TaO(PO₄) [Cc, no. 9] by r2SCAN (remark: signs depend on the cell's orientation) => piezoelectric stress coefficient (e11) 0.10 C/m², piezoelectric stress coefficient (e12) -0.30 C/m², piezoelectric stress coefficient (e13) 4.03 C/m², piezoelectric stress coefficient (e15) 3.13 C/m², piezoelectric stress coefficient (e24) 0.00 C/m², piezoelectric stress coefficient (e26) -0.01 C/m²
tetragonal CsSrCl₃, hole carriers by r²SCAN with spin–orbit coupling => Seebeck coefficient at 300 K (doping 1e+18 per cm³) 715 μV/K, Seebeck coefficient at 300 K (doping 1e+19 per cm³) 517 μV/K, Seebeck coefficient at 300 K (doping 1e+20 per cm³) 324 μV/K, Seebeck coefficient at 300 K (doping 1e+21 per cm³) 157 μV/K
ZnSnAsP [I2₁2₁2₁, no. 24] by r2SCAN => strongest infrared line 315 cm-1, strongest infrared line's intensity 205 km/mol, total infrared intensity 959 km/mol, highest polar longitudinal frequency 335 cm-1
rubidium silver niobium sulfide (Rb₂AgNbS₄) [Fddd, no. 70], evaluated at temperature T = 300 K by r²SCAN+rVV10 => frequency below which heat is carried (50%) 29 cm-1, frequency below which heat is carried (90%) 113 cm-1
cubic perovskite LaCrO₃ by r²SCAN+U and HSE06 => highest polar longitudinal frequency 776 cm-1
orthorhombic CuTa2O6 [Pmmm], at 300 K by r2SCAN => lattice thermal conductivity 9.6 W/(m K), isotopically pure lattice thermal conductivity 9.7 W/(m K), lattice thermal conductivity in 100 nm grains 6.8 W/(m K), lattice thermal diffusivity 3.6 mm²/s, isochoric heat capacity 2.68 MJ/(m³ K), heat capacity weighted anharmonic linewidth percent of frequency 1.9
Bi₃O₂S₃ [I4/mmm, no. 139], hole carriers by r²SCAN with spin–orbit coupling (remark: The undoped crystal's own electrons and holes change the coefficient by 10 μV/K or more up to 10¹⁹ per cm³ at 300 K, up to 10²⁰ at 600 K and up to 10²¹ at 900 K, and the second set's often at heavier doping and lower temperature too. Those values, of which some even have their sign reversed, hang on the gap, and on giving electrons and holes the same relaxation time. r2SCAN usually makes a gap too narrow. HSE06 gives these bands a gap of 0.36 eV) => Seebeck coefficient at 900 K (doping 1e+18 per cm³) -80 μV/K, Seebeck coefficient at 900 K (doping 1e+19 per cm³) -74 μV/K, Seebeck coefficient at 900 K (doping 1e+20 per cm³) -5 μV/K, Seebeck coefficient at 900 K (doping 1e+21 per cm³) 127 μV/K
MnGeO₃ [C2/c, no. 15] by HSE06 => electronic permittivity 3.54, refractive index 1.88, birefringence 0.045, reflectance below the gap 0.093, electronic polarisability 6.52 Å³ per formula unit; vs experiment: MnGeO3 (orthopyroxene (enstatite type), Pbca): refractive index = 1.833 (single crystal, at 589 nm, middle principal value)
magnesium zinc iridium oxide (MgZn₂IrO₆) [R3, no. 146] by r²SCAN and HSE06 => largest longitudinal e 0.86 C/m², largest longitudinal d 5.8 pC/N, largest shear d 10.8 pC/N, size of hydrostatic d 0.5 pC/N, largest longitudinal g 30.7 mV m/N, largest thickness coupling k2 1.4 %
SrDy2O4 [Pnma] by r2SCAN => vibrational free energy (50 K) 51 meV/atom, vibrational free energy (100 K) 49 meV/atom, vibrational free energy (200 K) 37 meV/atom, vibrational free energy (298 K) 16 meV/atom, vibrational free energy (600 K) -88 meV/atom, vibrational free energy (1000 K) -282 meV/atom
zinc gallium sulfide (ZnGa₂S₄) [P4̄2m, no. 111], negative charge carriers (e⁻) by r²SCAN with spin–orbit coupling => Seebeck coefficient at 900 K (doping 1e+18 per cm³) -491 μV/K, Seebeck coefficient at 900 K (doping 1e+19 per cm³) -300 μV/K, Seebeck coefficient at 900 K (doping 1e+20 per cm³) -160 μV/K
intermetallic TiCoBi [F4̄3m, no. 216] by r2SCAN => electronic permittivity 20.4, ionic permittivity 11.6, refractive index 4.52, birefringence 0.000, reflectance below the gap 0.406, electronic polarisability 11.1 Å³ per formula unit